DFT results

## wurtzite-structure AlN containing 8.33 at.% gallium and 8.33 at.% yttrium relative to total cations, stress-free, one quasi-random Al40Ga4Y4N48 cell
DFT-LDA results
remark: the same calculation in r2SCAN+rVV10 missed its lab check
square of the thickness-mode electromechanical coupling factor k_t: 8.7 %

## Al0.67Sc0.33N (wurtzite), La content 16.7% of cation sites, (0001) film at -1% biaxial strain, one quasi-random Al24Sc16La8N48 cell
r2SCAN+rVV10 results
remark: this method missed its lab check
square of the thickness-mode electromechanical coupling factor k_t: 10.5 %

## Al0.67Sc0.33N (wurtzite), La content 16.7% of cation sites, stress-free, one quasi-random Al24Sc16La8N48 cell
r2SCAN+rVV10 results
remark: this method missed its lab check
square of the thickness-mode electromechanical coupling factor k_t: 13.0 %

## wurtzite AlN with B on 4.17% of the cation sites, (0001) film at +3% biaxial strain, one quasi-random Al46B2N48 cell
DFT-LDA results
remark: the same calculation in r2SCAN+rVV10 missed its lab check
square of the thickness-mode electromechanical coupling factor k_t: 17.2 %

## Al0.75Sc0.25N (wurtzite), La content 8.33% of cation sites, (0001) film at -3% biaxial strain, one quasi-random Al32Sc12La4N48 cell
r2SCAN meta-GGA results
remark: the same calculation in r2SCAN+rVV10 missed its lab check
square of the thickness-mode electromechanical coupling factor k_t: 7.4 %

## AlN (wurtzite), In content 16.7% of cation sites, (0001) film at -1% biaxial strain, one quasi-random Al40In8N48 cell
DFT-LDA results
remark: the same calculation in r2SCAN+rVV10 missed its lab check
square of the thickness-mode electromechanical coupling factor k_t: 4.7 %

## wurtzite-type AlN substituted with calcium on 18.8% of the cation sites and compensating nitrogen vacancies on 6.25% of the nitrogen sites, stress-free, one quasi-random Al39Ca9N45 cell
r2SCAN+rVV10 results
remark: this method missed its lab check
square of the thickness-mode electromechanical coupling factor k_t: 5.5 %

## wurtzite Al0.75Sc0.25N with Mg on 2.08% of the cation sites and Hf on 2.08% of the cation sites, stress-free, one quasi-random Al34Sc12HfMgN48 cell
r2SCAN meta-GGA results
remark: the same calculation in r2SCAN+rVV10 missed its lab check
square of the thickness-mode electromechanical coupling factor k_t: 15.3 %